Computed values

crystal; system; method; shortest bond length Ta-Ta [Å]; longest bond length Ta-Ta [Å]; bond length Ta-O (to the adsorbate) [Å]
bare (110)-oriented tantalum surface; "surface Ta atom (bonded to 10 Ta, and to O of the adsorbate; level with the adsorbate-free surface's top heavy atom; one of 2 alike) beside intact adsorbed HCOOH, adsorption density 0.81 nm⁻²"; r²SCAN+rVV10; 2.77; 3.33; 2.13